DFT results

- HfTi2NiSi4 (Pm), at 10 GPa: DFT-PBEsol density of states at the Fermi level 0.506 states/eV per atom